DFT results

formula  method  remark  ΔG of adsorption at 200 °C and a pressure of 10 Pa, harmonic adsorbate model [eV]  ΔG of adsorption at 300 °C and a pressure of 10 Pa, harmonic adsorbate model [eV]  ΔG of adsorption at 400 °C and a pressure of 10 Pa, harmonic adsorbate model [eV]
AlH2I* on Al/Cu-terminated θ-CuAl2(101)  RPBE//rev-vdW-DF2  the same calculation in rev-vdW-DF2 missed its lab check on binding energies  0.24  0.51  0.77